## HgCd6S3Te4 (space group R3m)
Stillinger-Weber (force field) results
lowest optical phonon at the zone centre (negative if imaginary): 24.73 cm⁻¹